gaseous SiMe3(NH2), name: aminotrimethylsilane
functional: ωB97M-V//ωB97X-D3(BJ)
remark: not checked against measurements
vertical ionization energy: 9.27 eV
IE_ad: 8.77 eV

gaseous BiH3, name: bismuth trihydride
functional: CCSD(T)//ωB97X-D3(BJ)
remark: not checked against measurements
vertical ionization energy: 9.78 eV
first adiabatic ionization energy (cation relaxes to a rearranged structure): 8.25 eV

gaseous GaClI, name: chloroiodogallium
functional: ωB97M-V//ωB97X-D3(BJ)
remark: not checked against measurements
vertical ionization energy: 8.70 eV
IE_ad: 7.74 eV
AEA: 3.17 eV

gaseous SiF(NH2)3, name: triaminofluorosilane
functional: ωB97M-V//ωB97X-D3(BJ)
remark: not checked against measurements
vertical ionization energy: 9.58 eV
IE_ad: 9.04 eV

gaseous AsH2(NEt2), name: (diethylamino)arsine
functional: B2GP-PLYP-D3(BJ)//ωB97X-D3(BJ)
remark: not checked against measurements
vertical ionization energy: 8.22 eV

gaseous GaMe2(OSiMe3), name: dimethyl(trimethylsiloxo)gallium
functional: B2GP-PLYP-D3(BJ)//ωB97X-D3(BJ)
remark: not checked against measurements
vertical ionization energy: 9.53 eV
IE_ad: 8.67 eV
AEA: 0.14 eV
VDE (anion): 1.17 eV

gaseous Sb(NH2)2, name: diamidoantimony
functional: CCSD(T)//ωB97X-D3(BJ)
remark: not checked against measurements
vertical ionization energy: 6.86 eV
IE_ad: 6.42 eV
vertical EA: 0.39 eV
AEA: 0.96 eV
VDE (anion): 1.14 eV

gaseous MoCpCl2, name: dichloro(cyclopentadienyl)molybdenum
functional: ωB97M-V//ωB97X-D3(BJ)
remark: not checked against measurements
vertical ionization energy: 7.68 eV
IE_ad: 7.35 eV
vertical EA: 1.60 eV
AEA: 1.78 eV
VDE (anion): 1.94 eV

gaseous YCp2, name: bis(cyclopentadienyl)yttrium
functional: ωB97M-V//ωB97X-D3(BJ)
remark: not checked against measurements
vertical ionization energy: 4.69 eV
IE_ad: 4.67 eV

gaseous SiH2(NSi2H6), name: (disilylamido)dihydridosilicon
functional: CCSD(T)//ωB97X-D3(BJ)
remark: not checked against measurements
vertical ionization energy: 7.73 eV
IE_ad: 6.58 eV
vertical EA: 0.88 eV
AEA: 1.74 eV
VDE (anion): 2.56 eV

gaseous GaH2(NEtMe), name: (ethylmethylamido)dihydridogallium
functional: PBE0-D3(BJ)//ωB97X-D3(BJ)
vertical ionization energy: 8.09 eV

gaseous HOCl, name: hypochlorous acid
functional: B2GP-PLYP-D3(BJ)//ωB97X-D3(BJ)
remark: not checked against measurements
vertical ionization energy: 11.12 eV
IE_ad: 10.95 eV
AEA (anion consists of loosely bound fragments): 2.06 eV
VDE (anion optimizes to a loose complex of fragments): 4.38 eV

gaseous SOBr, name: bromooxosulfur
functional: B2GP-PLYP-D3(BJ)//ωB97X-D3(BJ)
remark: not checked against measurements
vertical ionization energy: 9.45 eV
IE_ad: 9.34 eV
vertical EA: 1.57 eV

gaseous Zn(SMe)2, name: bis(methanethiolato)zinc
functional: r²SCAN-D4//ωB97X-D3(BJ)
remark: not checked against measurements
vertical ionization energy: 8.36 eV
IE_ad: 8.20 eV
AEA: 0.67 eV
VDE (anion): 1.71 eV

gaseous CH3CF2CH3, name: 2,2-difluoropropane
functional: r²SCAN-D4//ωB97X-D3(BJ)
remark: this method's mean absolute error is over its lab check's limit
vertical ionization energy: 11.51 eV

gaseous SiH3(SH), name: (sulfanyl)silane
functional: r²SCAN-D4//ωB97X-D3(BJ)
remark: not checked against measurements
vertical ionization energy: 9.78 eV
IE_ad: 9.56 eV